First-principles data

Al$_{2}$MoZn (space group #139) was studied in DFT-r2SCAN, where its modulus of rigidity equals 114 GPa and its Young's modulus equals 274 GPa.